Computed values

compound; symmetry; system; method; remark; result
Hf4Nb2TiC7; Imm2, no. 44; neutral hafnium-site vacancy (VHf) (site 1 of 4), 28-atom cell; SG4; -; near-Fermi-level density of states (DOS, window half-width ≈ 0.4 eV) 0.257 states/eV per atom
RhPt2ZnO6; Cmmm, no. 65; chlorine-for-oxygen substitution (ClO) (4-fold site), 1 in 18; PBEsol+DMFT; -; "highest long-lived on-site d-electron moment in the paramagnetic (PM) phase 0.130 μB; largest instantaneous d-electron local moment 1.186 μB"
Ta4VMo; P4/mmm, no. 123; -; HSE; -; near-Fermi-level density of states (DOS, window half-width ≈ 0.2 eV) 0.950 states/eV per atom
La2Ni2O5; P42/m; -; GGA-PBEsol; doubtful; directionally averaged hole effective mass (harmonic mean) 6.416 m_0
Zr5RuFe4; P4/mmm; (110) surface, 6.7 Å film; HSE; -; "near-Fermi-level density of states (DOS, window half-width ≈ 0.2 eV) 0.442 states/eV per atom; spin polarization around the Fermi energy -16.21 %; largest local magnetic moment (spin contribution) 2.785 μB"
InGa4P2N2Sb; Cm, no. 8; -; GGA-PBEsol; doubtful; near-Fermi-level density of states (DOS, window half-width ≈ 0.4 eV) 0.099 states/eV per atom
NbPd4; I4/m, no. 87; -; SevenNet-l3i5 (machine-learned potential); -; bulk modulus B0 200 GPa
Ca2SnO4(100) surface; Pbam, no. 55; 14.3 Å film; DFT-LDA; -; ionization potential (IP) 5.91 eV